The reaction [C4H9S]* + HfCl4 → Cl* + [C4H9S]HfCl3 at a full inhibitor layer of butanethiol (bound by BuSH + NH2* → C4H9S* + NH3; 3.4 per nm²), less one molecule per cell, on NH2/H-terminated Si(100)-(2×1) (one of each per dimer, all NH2 on the same side of the dimer row) (A = 1.18 nm² per cell) was studied in rev-vdW-DF2//r2SCAN+rVV10 (remark: not checked against measurements; an unconfirmed saddle), where its transition-state energy relative to the separated reactants equals -0.09 eV and its activation energy E_a referenced to the adsorbed state equals 1.23 eV.
The reaction O-[C3H9Si]* + Cu(hfac)2 → O-Cu(hfac)* + [C3H9Si]hfac (Cu(hfac)2 = bis(hexafluoroacetylacetonato)copper) at a full inhibitor layer of (dimethylamino)trimethylsilane (bound by SiMe3(NMe2) + H* → SiC3H9* + C2H7N; 0.7 per nm²) on methylated a-SiO2 representing SiOCH, with surface densities of 2.8 nm⁻² for Si-CH3 and 1.4 nm⁻² for OH (A = 1.45 nm² per cell) was studied in ωB97M-V//r2SCAN+rVV10 (remark: not checked against measurements; an unconfirmed saddle; one patch of a glass that a learned potential made; the slab may have a lower form), where its transition-state energy relative to the separated reactants equals 0.85 eV.
Within rev-vdW-DF2//r2SCAN+rVV10, the reaction [C8H17O3P]H* + MoCl5 → [C8H17O3P]MoCl4* + HCl at a full inhibitor layer of octylphosphonic acid (bound by OctPO3H2 → PC8H18O3* + ½ H2; 5.9 per nm²), less one molecule per cell, on bare Mo(110) (1.54 nm² cell) (remark: not checked against measurements; a higher saddle may lie on the way; from a constrained structure, not a true saddle; the reference layer relaxed to a lower form) is found to have a transition-state energy relative to the separated reactants of 0.25 eV.
The reaction Al(iBu)3 → C12H26Al* + H* (by C-H scission; Al(iBu)3 = triisobutylaluminium) at a full inhibitor layer of aniline (bound by aniline → C6H6N* + ½ H2; 5.4 per nm²), less one molecule per cell, on clean copper (111) surface (A = 1.48 nm² per cell) was studied in r2SCAN+rVV10 (remark: not checked against measurements), where its transition-state energy relative to the separated reactants equals 0.94 eV, its activation energy E_a referenced to the adsorbed state equals 1.60 eV, its E_TS(inhibited) − E_TS(uninhibited), each at its best site equals 1.87 eV and its reaction energy from the separated reactants to the adsorbed products equals 0.39 eV.
The reaction HfCl4 → HfCl3* + Cl* at a full inhibitor layer of FC6H4NH2 (bound by FC6H4NH2 → C6H5NF* + ½ H2; 2.7 per nm²), less one molecule per cell, on clean tungsten (110) surface (A = 1.48 nm² per cell) was studied in rev-vdW-DF2//r2SCAN+rVV10 (remark: not checked against measurements; from a constrained structure, not a true saddle), where its transition-state energy relative to the separated reactants equals -2.86 eV and its E_TS(inhibited) − E_TS(uninhibited), each at its best site equals -0.24 eV.
Within rev-vdW-DF2//r2SCAN+rVV10, the reaction [C2H3O2]* + MoCl5 → Cl* + [C2H3O2]MoCl4* at a full inhibitor layer of acetic acid (bound by AcOH + OH* → C2H3O2* + H2O; 4.1 per nm²) on amorphous MoO3 with 4.1 OH per nm² (a model of molybdenum's native oxide) (1.46 nm² cell) (remark: not checked against measurements; a structure isn't fully relaxed; from a constrained structure, not a true saddle; one patch of a glass that a learned potential made; the reference layer relaxed to a lower form) is found to have a transition-state energy relative to the separated reactants of 0.20 eV and an activation energy E_a referenced to the adsorbed state of 1.17 eV.
The reaction HfCl4 → HfCl3* + Cl* at a full inhibitor layer of benzenethiol (bound by PhSH → C6H5S* + ½ H2; 1.9 per nm²), less one molecule per cell, on bare Ru(0001) (1.57 nm² cell) was studied in optB88-vdW//r2SCAN+rVV10 (remark: not checked against measurements), where its transition-state energy relative to the separated reactants equals -2.25 eV, its activation energy E_a referenced to the adsorbed state equals 0.33 eV, its E_TS(inhibited) − E_TS(uninhibited), each at its best site equals -0.01 eV and its reaction energy from the separated reactants to the adsorbed products equals -2.37 eV.
Within r2SCAN+rVV10, the reaction MoO2Cl2 → MoO2Cl* + Cl* at a full inhibitor layer of acetylacetone (enol) (bound by Hacac + OH* → C5H7O2* + H2O; 2.8 per nm²), less one molecule per cell, on wurtzite CoO(0001) with 5.7 bridging OH per nm² (a model of cobalt's native oxide) (1.40 nm² cell) (remark: not checked against measurements; from a constrained structure, not a true saddle) is found to have a transition-state energy relative to the separated reactants of -2.55 eV and an E_TS(inhibited) − E_TS(uninhibited), each at its best site of -0.07 eV.
The reaction Ru(acac)2(CO)2 → Ru(acac)2(CO)* + CO* (Ru(acac)2(CO)2 = bis(acetylacetonato)dicarbonylruthenium) on clean platinum (111) surface (A = 1.67 nm² per cell) was studied in r2SCAN+rVV10 (remark: this method missed its lab check on barriers), where its transition-state energy relative to the separated reactants equals -2.26 eV.
Within HSE06-D3(BJ)//r2SCAN+rVV10, the reaction [C6H5N]H* + ZrCp(NMe2)3 → [C6H5N]Zr(C5H5)(NMe2)2* + HNMe2 (ZrCp(NMe2)3 = (cyclopentadienyl)tris(dimethylamido)zirconium) at a full inhibitor layer of aniline (bound by aniline + OH* → C6H6N* + H2O; 4.2 per nm²) on amorphous HfO2 surface bearing 6.7 OH groups per nm² (A = 1.19 nm² per cell) (remark: not checked against measurements; from a constrained structure, not a true saddle; one patch of a glass that a learned potential made) is found to have a transition-state energy relative to the separated reactants of 2.89 eV and an activation energy E_a referenced to the adsorbed state of 3.68 eV.
The reaction O-H* + Zr(NMe2)4 → O-Zr(NMe2)3* + HNMe2 (Zr(NMe2)4 = tetrakis(dimethylamido)zirconium) on disordered RuO2 on Ru(0001) with an OH density of 3.8 nm⁻² (ruthenium native-oxide model) (A = 1.57 nm² per cell) was studied in rev-vdW-DF2//r2SCAN+rVV10 (remark: r2SCAN+rVV10 missed its lab check on barriers; its electronic state is in doubt; one patch of a glass that a learned potential made), where its transition-state energy relative to the separated reactants equals -2.94 eV.
The reaction Mo(CO)6 → Mo(CO)5* + CO* at a full inhibitor layer of (dimethylamino)dimethyl(octyl)silane (bound by SiMe2(nOct)(NMe2) → SiC12H28N* + ½ H2; 1.1 per nm²) on bare TiN(100) (1.78 nm² cell) was studied in r2SCAN+rVV10 (remark: not checked against measurements; from a constrained structure, not a true saddle), where its transition-state energy relative to the separated reactants equals -0.91 eV, its activation energy E_a referenced to the adsorbed state equals 0.28 eV and its E_TS(inhibited) − E_TS(uninhibited), each at its best site equals 0.17 eV.